DFT results

With r2SCAN, we obtain for AlB2-type LuB2 a formation energy of -0.77 eV/atom.

Calculations on Ti2NbCN2 in P-3m1 with r2SCAN yield a net magnetic moment μ of 0.00 μB/atom.

With r²SCANh, of the electrons alone, at long wavelengths, we obtain for NaReO4 in I41/a a birefringence of 0.061 and a n of 1.687.

With r2SCAN, we obtain for Mg2Ir3Si in P63/mmc a net magnetic moment μ of 0.00 μB/atom.

Calculations on Zn4BiSb7 in P21 with r²SCAN+rVV10 yield a compression modulus of 46 GPa.

With r2SCAN, we obtain for Rb3Cu2MgF9 in Cmcm a largest atomic magnetic moment of 0.74 μB, a J_s of 0.00 T and an E(lowest non-FM order) − E(FM) of -32 meV per magnetic atom.

With r2SCAN, we obtain for Ca2Mg(CO3)3 in P212121 a net magnetic moment μ of 0.00 μB/atom.

Calculations on the (10-14) facet of RhBO3 in R-3c with r2SCAN yield an ionization potential of 6.33 eV.